First-principles data

Co12Zn2P7 (P-6) by DFT (r2SCAN) => minimum cobalt–phosphorus bond distance d_min 2.11 Å, minimum cobalt–zinc bond distance d_min 2.72 Å
Pd6Au2Sb (C2/m) by DFT (r2SCAN) => electronic density of states N(EF) with SO coupling 0.55 per eV per atom
Ba6Mg23 (Fm-3m) by DFT (r2SCAN) => magnetization 0.012 T, spin polarisation P(EF) 1 %
Zr4CoPd (P4/mcc) by DFT (r2SCAN) => minimum zirconium–cobalt bond distance d_min 2.69 Å, dNN(Pd–Pd) 2.73 Å
Y8IrAu2 (C2/m) by DFT (r2SCAN) => minimum yttrium–gold bond distance d_min 2.85 Å, minimum yttrium–iridium bond distance d_min 2.92 Å
CsNaSb (I4/mmm) by r²SCAN+rVV10 => electronic density of states N(EF) with SO coupling 0.013 per eV per atom
Sc3Ni6Si2 (Im-3m) by DFT (r2SCAN) => formation energy per atom -0.70 eV atom⁻¹
C6H8N10O10 (P-1) by r²SCAN+rVV10 => electron density-of-states effective mass 5.8 m_0, effective density of states in the conduction band at 300 K 3.5e+20 per cm³, spacing of the two lowest CBs 0.10 eV, effective mass of a hole (m*h) 3.3 m_0, hole density-of-states effective mass 8.9 m_0, 300 K effective density of valence-band states NV 6.6e+20 per cm³